Simulation summary

Formula; Space group; Case; Method; Remark; Result
orthorhombic La2LiAuIn4; Amm2; -; DFT-PBEsol; -; volume 24.1 Å^3/atom
orthorhombic Ba2Sc2O5; Pbam; -; WC; -; computed bandgap 2.73 eV
HfZr4Ag; P4/mmm; -; rMS-RPBEl; -; volume 21.9 Å^3/atom
trigonal ordered Si0.5Sn0.5; P3m1; -; PET-OMat-S (machine-learned potential); -; volume 28.0 Å^3/atom
monoclinic CCl3F3Si; C2/m; at 1 GPa; HSE06+D3; doubtful: two programs disagree under rVV10; "longest center-to-vertex distance in the F coordination polyhedron 1.352 Å; volumetric change -10.30 %"
tetragonal HfNbRuNi; P4mm; -; DFT-PBEsol; -; average Fermi velocity 3.019 10⁵ m/s
tetragonal V2MoGe2; P4/mbm; +2% biaxial strain in the (110) plane; DFT-r2SCAN; -; "unit cell dimension a 6.606 Å; cell parameter along the c axis 3.373 Å; mass per unit volume 7.745 g cm⁻³; average nearest-neighbor distance 2.521 Å; shortest Mo nearest-neighbour distance 2.540 Å; longest center-to-vertex distance in the Mo coordination polyhedron 2.594 Å"
Cd4SSe3; Amm2; -; DFT-r2SCAN; -; electron effective mass m* 0.10 m_0
Sc2Te3; Fmm2; -; DFT (LDA); -; computed bandgap 0.36 eV
triclinic C4H20Al4Cl2P2O6; P-1; -; r2SCAN+D3(BJ); -; electron effective mass m* 1.48 m_0
orthorhombic indium orthovanadate (InVO4); Cmcm; -; mBEEF; -; computed E_g^dir 3.526 eV
rhombohedral CaMoF6; R-3m; on the lattice of SrMoF6; MS-B86bl; -; "N(E) within ~0.2 eV of E_F 0.689 states/eV per atom; spin polarization near the Fermi level 100 %; max. atomic spin moment m_s 1.741 μB"